First-principles data

crystal	space group	case	theory	remark	result
A15 Mo3Sn	-	-	PBEsol	not checked against measurements	ρλ at constant λ 9.78 ×10⁻¹⁶ Ω m²
half-Heusler MgNiBi	F-43m	r²SCAN geometry	PBEsol	-	ρλ at constant λ 11.4 ×10⁻¹⁶ Ω m²
LaIr2	Fd-3m	r²SCAN geometry	PBEsol	-	ρλ at constant λ 30.6 ×10⁻¹⁶ Ω m²
Li2RhGa	F-43m	r²SCAN geometry	PBEsol	-	ρλ at constant λ 9.56 ×10⁻¹⁶ Ω m²
C14 MgIr2	-	r²SCAN geometry	PBEsol	-	ρ₀λ product along a (constant mean free path approximation) 11.0 ×10⁻¹⁶ Ω m²; (ρ₀λ)_c, constant mean free path 11.1 ×10⁻¹⁶ Ω m²; resistivity × mean free path (constant MFP, based on direction-averaged conductivity) 11.0 ×10⁻¹⁶ Ω m²
Hg2AsF6	C2/m	r2SCAN cell and atomic positions, with b > c > a	LAK	without dispersion, so weakly bound layers or chains may lie too far apart	resistivity × mean free path (constant MFP, based on direction-averaged conductivity) 55.3 ×10⁻¹⁶ Ω m²
ZrNiBi	F-43m	r2SCAN structure	LAK	-	ρλ at constant λ 12.9 ×10⁻¹⁶ Ω m²
Pt3Al	Pm-3m	r²SCAN geometry	r²SCAN + SOC	the lattice has imaginary phonons at 295 K in one or more functionals	ρλ at constant λ 11.6 ×10⁻¹⁶ Ω m²
Cu2Al3	P-3m1	-	RPBE	not checked against measurements	ρ₀λ product along a (constant mean free path approximation) 12.2 ×10⁻¹⁶ Ω m²; (ρ₀λ)_c, constant mean free path 13.4 ×10⁻¹⁶ Ω m²; directionally averaged resistivity–mean free path product, constant-λ approximation 12.6 ×10⁻¹⁶ Ω m²
La2MgCu2	P4/mbm	r²SCAN geometry	r2SCAN	-	ρ₀λ product along a (constant mean free path approximation) 16.4 ×10⁻¹⁶ Ω m²; (ρ₀λ)_c, constant mean free path 15.4 ×10⁻¹⁶ Ω m²; resistivity × mean free path (constant MFP, based on direction-averaged conductivity) 16.1 ×10⁻¹⁶ Ω m²
YPd	Cmcm	-	r2SCAN	not checked against measurements	ρ₀λ product along a (constant mean free path approximation) 12.2 ×10⁻¹⁶ Ω m²; ρ₀λ product along b (constant mean free path approximation) 22.7 ×10⁻¹⁶ Ω m²; (ρ₀λ)_c, constant mean free path 8.71 ×10⁻¹⁶ Ω m²; directionally averaged resistivity–mean free path product, constant-λ approximation 12.5 ×10⁻¹⁶ Ω m²
YNi2Si2	I4/mmm	r²SCAN geometry	r²SCAN + SOC	-	ρ₀λ product along a (constant mean free path approximation) 11.7 ×10⁻¹⁶ Ω m²; (ρ₀λ)_c, constant mean free path 8.49 ×10⁻¹⁶ Ω m²; resistivity × mean free path (constant MFP, based on direction-averaged conductivity) 10.4 ×10⁻¹⁶ Ω m²
Rh3Se8	R-3	r²SCAN geometry	r²SCAN + SOC	-	ρ₀λ product along a (constant mean free path approximation) 26.7 ×10⁻¹⁶ Ω m²; (ρ₀λ)_c, constant mean free path 142 ×10⁻¹⁶ Ω m²; resistivity × mean free path (constant MFP, based on direction-averaged conductivity) 36.6 ×10⁻¹⁶ Ω m²
L12 ZrRh3	Pm-3m	-	r²SCAN + SOC	not checked against measurements	ρλ at constant λ 7.43 ×10⁻¹⁶ Ω m²
LaRh3Si2	Imma	structure optimized with r2SCAN, axes chosen so that b > a > c	HSE06	-	ρ₀λ product along a (constant mean free path approximation) 28.9 ×10⁻¹⁶ Ω m²; ρ₀λ product along b (constant mean free path approximation) 47.1 ×10⁻¹⁶ Ω m²; (ρ₀λ)_c, constant mean free path 62.3 ×10⁻¹⁶ Ω m²; resistivity × mean free path (constant MFP, based on direction-averaged conductivity) 41.7 ×10⁻¹⁶ Ω m²
PtPb2	I4/mcm	r²SCAN geometry	LAK	-	ρ₀λ product along a (constant mean free path approximation) 11.9 ×10⁻¹⁶ Ω m²; (ρ₀λ)_c, constant mean free path 20.7 ×10⁻¹⁶ Ω m²; resistivity × mean free path (constant MFP, based on direction-averaged conductivity) 13.9 ×10⁻¹⁶ Ω m²
ReAl12	Im-3	r²SCAN geometry	HSE06	-	ρλ at constant λ 24.6 ×10⁻¹⁶ Ω m²
CsCl-type MgRh	-	r²SCAN geometry	r²SCAN + SOC	-	ρλ at constant λ 7.77 ×10⁻¹⁶ Ω m²
B2 PdIn	-	r²SCAN geometry	r2SCAN	-	ρλ at constant λ 9.05 ×10⁻¹⁶ Ω m²
RhSn2	Cmce	r2SCAN-relaxed structure, b < c < a	HSE06	-	ρ₀λ product along a (constant mean free path approximation) 71.1 ×10⁻¹⁶ Ω m²; ρ₀λ product along b (constant mean free path approximation) 16.2 ×10⁻¹⁶ Ω m²; (ρ₀λ)_c, constant mean free path 16.1 ×10⁻¹⁶ Ω m²; resistivity × mean free path (constant MFP, based on direction-averaged conductivity) 21.8 ×10⁻¹⁶ Ω m²
MgZn2-type ScRu2	-	-	PBEsol	not checked against measurements	ρ₀λ product along a (constant mean free path approximation) 13.3 ×10⁻¹⁶ Ω m²; (ρ₀λ)_c, constant mean free path 6.33 ×10⁻¹⁶ Ω m²; directionally averaged resistivity–mean free path product, constant-λ approximation 9.71 ×10⁻¹⁶ Ω m²
AlB2-type NbB2	P6/mmm	r²SCAN geometry	HSE06	-	ρ₀λ product along a (constant mean free path approximation) 6.08 ×10⁻¹⁶ Ω m²; (ρ₀λ)_c, constant mean free path 5.93 ×10⁻¹⁶ Ω m²; resistivity × mean free path (constant MFP, based on direction-averaged conductivity) 6.03 ×10⁻¹⁶ Ω m²
LaMg4Cu	P-62m	r²SCAN geometry	PBEsol	-	ρ₀λ product along a (constant mean free path approximation) 36.7 ×10⁻¹⁶ Ω m²; (ρ₀λ)_c, constant mean free path 9.62 ×10⁻¹⁶ Ω m²; resistivity × mean free path (constant MFP, based on direction-averaged conductivity) 18.9 ×10⁻¹⁶ Ω m²
B2 IrAl	Pm-3m	-	r²SCAN + SOC	not checked against measurements	ρλ at constant λ 25.4 ×10⁻¹⁶ Ω m²
BaPdGe3	I4mm	r²SCAN geometry	PBEsol	-	ρ₀λ product along a (constant mean free path approximation) 14.3 ×10⁻¹⁶ Ω m²; (ρ₀λ)_c, constant mean free path 22.2 ×10⁻¹⁶ Ω m²; resistivity × mean free path (constant MFP, based on direction-averaged conductivity) 16.2 ×10⁻¹⁶ Ω m²
Y3In5	Cmcm	r²SCAN geometry, b < a < c setting	PBEsol	-	ρ₀λ product along a (constant mean free path approximation) 20.9 ×10⁻¹⁶ Ω m²; ρ₀λ product along b (constant mean free path approximation) 30.3 ×10⁻¹⁶ Ω m²; (ρ₀λ)_c, constant mean free path 20.9 ×10⁻¹⁶ Ω m²; resistivity × mean free path (constant MFP, based on direction-averaged conductivity) 23.3 ×10⁻¹⁶ Ω m²
LaAuAl	Pnma	r2SCAN-relaxed structure, b < c < a	LAK	-	ρ₀λ product along a (constant mean free path approximation) 16.8 ×10⁻¹⁶ Ω m²; ρ₀λ product along b (constant mean free path approximation) 17.0 ×10⁻¹⁶ Ω m²; (ρ₀λ)_c, constant mean free path 21.0 ×10⁻¹⁶ Ω m²; resistivity × mean free path (constant MFP, based on direction-averaged conductivity) 18.1 ×10⁻¹⁶ Ω m²
Y5Pt3	P63/mcm	r2SCAN structure	PBEsol	-	ρ₀λ product along a (constant mean free path approximation) 29.4 ×10⁻¹⁶ Ω m²; (ρ₀λ)_c, constant mean free path 12.9 ×10⁻¹⁶ Ω m²; resistivity × mean free path (constant MFP, based on direction-averaged conductivity) 20.6 ×10⁻¹⁶ Ω m²
hexagonal MoP	-	-	TASK	not checked against measurements	ρ₀λ product along a (constant mean free path approximation) 13.0 ×10⁻¹⁶ Ω m²; (ρ₀λ)_c, constant mean free path 9.17 ×10⁻¹⁶ Ω m²; directionally averaged resistivity–mean free path product, constant-λ approximation 11.4 ×10⁻¹⁶ Ω m²
Mg2Tl	P-62m	r²SCAN geometry	r²SCAN + SOC	-	ρ₀λ product along a (constant mean free path approximation) 21.0 ×10⁻¹⁶ Ω m²; (ρ₀λ)_c, constant mean free path 11.8 ×10⁻¹⁶ Ω m²; resistivity × mean free path (constant MFP, based on direction-averaged conductivity) 16.6 ×10⁻¹⁶ Ω m²
Li2Pt	P6/mmm	r2SCAN structure	r²SCAN + SOC	the lattice has imaginary phonons at 295 K in one or more functionals	ρ₀λ product along a (constant mean free path approximation) 30.2 ×10⁻¹⁶ Ω m²; (ρ₀λ)_c, constant mean free path 6.67 ×10⁻¹⁶ Ω m²; resistivity × mean free path (constant MFP, based on direction-averaged conductivity) 13.9 ×10⁻¹⁶ Ω m²
Y2Rh3Sn5	Cmc21	r2SCAN cell and atomic positions, with b > c > a	LAK	-	ρ₀λ product along a (constant mean free path approximation) 10.7 ×10⁻¹⁶ Ω m²; ρ₀λ product along b (constant mean free path approximation) 97.3 ×10⁻¹⁶ Ω m²; (ρ₀λ)_c, constant mean free path 36.9 ×10⁻¹⁶ Ω m²; resistivity × mean free path (constant MFP, based on direction-averaged conductivity) 22.9 ×10⁻¹⁶ Ω m²